r2SCAN+rVV10 predicts that a Ni5Ir4(110) slab (I4/mmm) (16.5-Å-thick slab) has a near-Fermi-level density of states (DOS, window half-width ≈ 0.2 eV) of 1.483 states/eV per atom.